Computed values

1. amorphous Al2O3 with 7.2 F per nm², surface O atom (bonded to 3 Al; 2.3 Å below the surface's top heavy atom): PBEsol ΔSCF on r2SCAN+rVV10 geometries (remark: its lab check passed, but had no case like this; one small patch, and a learned potential made the glass; the surface is metastable, as it has a lower form) core-level O 1s binding energy (from the vacuum level, calibrated to one measured line) 538.73 eV, core-level O 1s binding-energy shift (relative to the substrate's own line) 0.99 eV
2. bare NiSi (010) substrate (Pnma axes, b < a, c), O atom (bonded to C; one of 4 alike) of intact adsorbed Mo(CO)6, surface concentration Γ = 0.89 nm⁻²: r2SCAN ΔSCF on r2SCAN+rVV10 geometries (remark: its lab check passed, but had no case like this; the thin slab distorts; the surface is metastable, as it has a lower form; at best metastable, as a reacted form is lower; a bond of the surface opens) core-level O 1s binding energy (from the Fermi level, calibrated to one measured line) 532.72 eV
3. amorphous InGaZnO4 with a surface OH density of 6.9 nm⁻², O atom (bonded to C, and to Ga of the surface; accepting an H bond from O) of intact adsorbed hexafluoroacetylacetone (enol), surface concentration Γ = 0.86 nm⁻²: PBEsol ΔSCF on r2SCAN+rVV10 geometries (remark: its lab check passed, but had no case like this; one small patch, and a learned potential made the glass; the surface is metastable, as it has a lower form; at best metastable, as a reacted form is lower; a bond of the surface opens) core-level O 1s binding energy (from the vacuum level of the adsorbate-free surface, calibrated to one measured line) 536.89 eV, core-level O 1s binding-energy shift (relative to the substrate's own line) 2.24 eV
4. bare monoclinic HfO2(-111), surface O atom (bonded to 2 Hf, and to Zn of the adsorbate; level with the adsorbate-free surface's top heavy atom) beside intact adsorbed ZnEt2, coverage 0.76 per nm²: HSE06 ΔSCF on r2SCAN+rVV10 geometries (remark: its lab check passed, but had no case like this) core-level O 1s binding energy (from the vacuum level of the adsorbate-free surface, calibrated to one measured line) 534.57 eV, core-level O 1s binding-energy shift (relative to the substrate's own line) -0.92 eV